Calculated properties

## CrFe3Ge8 in C222
optB88-vdW results
density of electronic states g(E) within roughly 0.4 eV on either side of the Fermi level: 0.566 states/eV per atom
spin polarization near E_F: -9.62 %
maximum atom-resolved spin moment: 1.383 μ_B

## Zr4Pb4C5Ge3 in P3m1
LDA results
density of electronic states g(E) within roughly 0.4 eV on either side of the Fermi level: 0.458 states/eV per atom

## TlGaTe2 in P4/mmm
GGA-PBEsol results
remark: doubtful
density of electronic states g(E) within roughly 0.4 eV on either side of the Fermi level: 0.549 states/eV per atom

## Co2Ni3Si10 in R-3m, -0.8% biaxial strain in the (0001) plane
GGA-PBEsol results
density of electronic states g(E) within roughly 0.4 eV on either side of the Fermi level: 0.211 states/eV per atom
strain-induced change in total energy: 1.799 meV per atom
half-trace of the in-plane stress tensor (compression negative): -2.928 GPa

## delta-MoN in P63mc, +1.5% uniaxial strain along [0001]
GGA-PBE results
density of electronic states g(E) within roughly 0.4 eV on either side of the Fermi level: 0.427 states/eV per atom

## AuO2 (gold dioxide) in Fd-3m
r²SCAN results
remark: doubtful
density of electronic states g(E) within roughly 0.4 eV on either side of the Fermi level: 0.837 states/eV per atom

## Hf3ZrTi2N6 in Pm, under biaxial strain of +1.5% in the (001) plane
RPBE results
density of electronic states g(E) within roughly 0.4 eV on either side of the Fermi level: 0.373 states/eV per atom

## Ge2Si5C5 in Cm, under 4 GPa pressure
LDA results
density of electronic states g(E) within roughly 0.4 eV on either side of the Fermi level: 0.257 states/eV per atom

## W2Mo2Se3Te5 in Pm, under biaxial strain of -1.5% in the (001) plane
r2SCAN+rVV10 results
density of electronic states g(E) within roughly 0.4 eV on either side of the Fermi level: 0.241 states/eV per atom

## In (indium) in P6/mmm
r²SCAN results
density of electronic states g(E) within roughly 0.4 eV on either side of the Fermi level: 0.536 states/eV per atom
maximum phonon frequency at Γ (simulation cell): 118.4 1/cm

## Hf3W5N8 in Pmm2
WC results
density of electronic states g(E) within roughly 0.4 eV on either side of the Fermi level: 0.259 states/eV per atom

## Hf3V3Al6C10 in P-3m1, -1.5% biaxial strain in the (0001) plane
GGA-PBEsol results
density of electronic states g(E) within roughly 0.4 eV on either side of the Fermi level: 0.231 states/eV per atom
strain-induced change in total energy: 8.384 meV per atom
half-trace of the in-plane stress tensor (compression negative): -8.255 GPa